| Compound | Space group | Theory | Energy liberated by reaction with solid Al [eV per Al atom] | Weight gain in the first step of aluminum uptake [%] |
|---|---|---|---|---|
| NiCuAl3 | P3m1 | DFT-r2SCAN | 0.00 | 0.0 |